First-principles data

| formula | symmetry | functional | result |
|---|---|---|---|
| Fe2Pd8Al | C2/m | PBEsol+DMFT | largest lasting moment of a d shell in the paramagnet 2.967 μB; largest instantaneous moment of a d shell 3.073 μB |
| Ta4FeRh | P4/mcc | PBEsol+DMFT | largest lasting moment of a d shell in the paramagnet 0.186 μB; largest instantaneous moment of a d shell 1.724 μB; mass enhancement of the quasiparticles 1.088 |